Simulation summary

Crystal	Space group	Theory	Result
monoclinic P$_{2}$H	C2/m	r2SCAN+rVV10	elastic constant (C46) 4.8 GPa
hexagonal La$_{6}$IrSb$_{2}$	P$\bar{6}$2m	r2SCAN+rVV10	electrons per atom (filled shells, Sb 5s) 1.5; band centre from the Fermi level (filled shells, Sb 5s) -9.27 eV; electrons per atom (filled shells, Sb 5p) 3.6; band centre from the Fermi level (filled shells, Sb 5p) -2.59 eV
tetragonal IrZnIn$_{4}$	I4/mcm	r2SCAN	electrons per atom (filled shells, In 5p) 2.1; band centre from the Fermi level (filled shells, In 5p) -3.56 eV
tetragonal SrPtCuGe$_{2}$	I$\bar{4}$m2	r2SCAN	electrons per atom (filled shells, Ge 4p) 3.2; band centre from the Fermi level (filled shells, Ge 4p) -3.26 eV